DFT results

formula, symmetry, lab value, functional, elastic shear modulus [GPa], modulus of elasticity [GPa]
Hf2Nb4Ge6Sb5Te, "P4mm, No. 99", -, DFT-r2SCAN, 79, 193
Na12(CN2)5, "C2/m, No. 12", -, DFT-r2SCAN, 18, 45
RbTi4O3N2, "R-3m, No. 166", -, r2SCAN+rVV10, 115, 289
Nb7Pd4Pt12Au4, "C2/m, No. 12", -, DFT-r2SCAN, 86, 229
W2Sb, "P4/nmm, No. 129", -, DFT-r2SCAN, 50, 127
Li13Zn11N12, P3m1, -, DFT-r2SCAN, 90, 218
Zn2Be3Te5, "C2, No. 5", -, DFT-r2SCAN, 34, 86
GdPd15Se31Cl, P1, -, r2SCAN+rVV10, 20, 52
SOD-zinc oxide, -, "ZnO (P63mc): Young's modulus = 123.5 GPa (ceramic, pore-free); ZnO (wurtzite, P63mc): shear modulus = 44 GPa (ceramic)", DFT-r2SCAN, 27, 75
Sm2IrAg, P21/m, -, DFT-PBEsol, 25, 69
KLi9Ba17Sc9Si18, Pmm2, -, r2SCAN+rVV10, 20, 52
VW2Ga2B4, Immm, -, DFT-r2SCAN, 159, 394
BaLaPd2, Pbcm, -, DFT-r2SCAN, 15, 41
Mn7Pt2I14, "P-3, No. 147", -, r2SCAN+U+rVV10, 8, 21
Ti2V3Tc4, "P-3m1, No. 164", -, DFT-r2SCAN, 105, 275
Tl2GeO3, "Cc, No. 9", -, DFT-r2SCAN, 14, 35
RbLiY2Ge2S6, P21/m, -, r2SCAN+rVV10, 15, 38
Ru3BeGaSi, "P3m1, No. 156", -, DFT-r2SCAN, 116, 302
Sc3Zr3Ni2, "Cm, No. 8", -, DFT-r2SCAN, 34, 89
Nb5Ge3, "P4mm, No. 99", -, DFT-r2SCAN, 83, 215
Ba2CaSc4In3O2, I4/mmm, -, DFT-r2SCAN, 27, 66
Re5B6, "Cmmm, No. 65", -, DFT-r2SCAN, 112, 305
BaPb2F6, "I4/mmm, No. 139", -, r2SCAN+U, 25, 66
BeV2O6, "P4_32_12, No. 96", -, r2SCAN+U, 17, 19